ε-TaN(10-11), N-terminated, with one N at 4.8 Å depth replaced by Zn; RPBE on rescaled rev-vdW-DF2 geometries (remark: the same calculation in rev-vdW-DF2 missed its lab check on pure metals); substitution energy (Zn taken from solid Zn, N returned to gaseous NH3 minus 3/2 H2) 6.82 eV